First-principles data

- 4H-silicon carbide (space group P63mc), complex of a vanadium-on-Si substitution and interstitial F, 4H polytype, charge -2, spin 1, on the hexagonal site of Si, about Cs symmetry, nucleus: Si with 4 C at 1.84 to 1.89 Å, 3.08 Å from the atom with the most spin, mean of 3 alike: PBEsol on HSE06 geometries (remark: the isotropic part lacks core polarization) isotropic hyperfine constant a(²⁹Si) -19.7 MHz, ²⁹Si dipolar hyperfine coupling T (A∥ = a_iso + 2T) -0.77 MHz
- Si (silicon), Al_{Si}–Se_{Si} center, charge 0, spin 1/2, about C3v symmetry, nucleus: Si with 4 Si at 2.35 to 2.36 Å, 5.83 Å from the atom with the most spin, mean of 3 alike: DD-PBE0 on HSE06 geometries (remark: probably depends on the cell's size; the isotropic part lacks core polarization) isotropic hyperfine constant a(²⁹Si) -16.5 MHz, ²⁹Si dipolar hyperfine coupling T (A∥ = a_iso + 2T) -0.28 MHz